## monoclinic CuAuZr2Hf2(100) surface (C2/m), 11.2 Å slab
PET-MAD-S 1.6 (machine-learned potential) results
E_surf: 2.48 J m-2